Formula, Space group, Case, Method, Remark, Result
Bi2Sb2S3Te3, P2/m, "sheet, 3 layers", HSE06+D3, -, mean nearest-neighbour distance 2.760 Å; vertical height h between the lowest and highest atoms 28.12 Å; average layer-to-layer distance 10.22 Å
rhombohedral K3Na3AsP2H3, #146, -, BLYP, -, harmonic mean of the directional hole effective masses 1.000 m₀; enthalpy of mixing ΔH_mix from the P3m1 end members KNaPH and KNaAsH 0.654 meV/atom
WO2F2, -, sheet, HSE, -, calculated highest occupied to lowest unoccupied eigenvalue gap 1.347 eV
tetragonal Zr2PdAl(110), #123, 4.2 Å thick film, LDA, -, work function φ 3.46 eV
V4WIr5, P4/mmm, "(110) surface, 3.9 Å film", r²SCAN, -, calculated VBM–CBM gap 0.00 eV
monoclinic La2Ti2O7(110), #12, 17.3 Å thick film, r²SCAN, -, CBM depth below vacuum 2.06 eV
cubic Ir2ZnGa, #225, "substitutional Cd impurity at the Ga site (Cd_Ga), 1/8 substitution", HSE, -, electronic density of states near the Fermi level (within about 0.4 eV) 0.226 states/eV per atom
orthorhombic Ta2Ni2GeSi, #26, "substitutional As impurity at the Si site (As_Si), 1/4 substitution", PET-OMat-S (machine-learned potential), -, ΔE_sub 0.71 eV
tetragonal K2NaNbO4(100), #82, 8.6 Å thick film, HSE, -, calculated lowest direct bandgap 4.680 eV
trigonal Hf2ZrSiC4(11-20), #156, 5.2 Å thick film, HSE, -, E_surf 1.88 J m⁻²
orthorhombic Fe6AlSi5, #71, -, LDA, -, electronic density of states near the Fermi level (within about 0.4 eV) 0.385 states/eV per atom
tetragonal MgTl2ZnF6, #123, -, HSE, -, ΔHf -2.56 eV/atom
orthorhombic ordered Hf0.25Ti0.75Si, #26, "neutral missing Ti atom (v_Ti) (site 1 of 2), 32-atom supercell", r²SCAN, -, mean outward relaxation of the nearest neighbours around the defect -0.056 Å; maximum atomic displacement in the host lattice 0.117 Å
tetragonal Ti3Ru2(110), #123, 8.6 Å thick film, HSE, doubtful: it includes the strain energy of another functional's geometry, E_surf 2.63 J m⁻²
V2MoMn, F-43m, "(110) surface, 10.4 Å film", r²SCAN, -, E_surf 3.09 J m⁻²
cubic MnNi3Se4, #215, "substitutional As impurity at the Se site (As_Se), 1/16 substitution", r²SCAN, -, ΔE_sub 0.63 eV